Simulation summary

Within rVV10, CdI2-type SnSe2 is found to have a calculated ε(lowest unoccupied) − ε(highest occupied) of 0.128 eV.

The neutral barium vacancy (next to 3 Ge and 1 Si) in rhombohedral Ba4SiGe in R-3m (supercell of 24 atoms) was studied in DFT (PBEsol) (remark: doubtful: the moment doesn't fit the electron count, so bands are partly filled on this k-mesh), where its calculated ε(lowest unoccupied) − ε(highest occupied) equals 0.000 eV.

Within r2SCAN-L, a zinc dopant on a mercury site in tetragonal Cd2Hg2SeTe3 in P-4m2 (1/8 substitution) is found to have a calculated ε(lowest unoccupied) − ε(highest occupied) of 0.164 eV.

P substituting for Te (site 7 of 8) in Hg10SSeTe8 in P1 (1 in 16) was studied in hybrid DFT (HSE06), where its calculated ε(lowest unoccupied) − ε(highest occupied) equals 0.000 eV.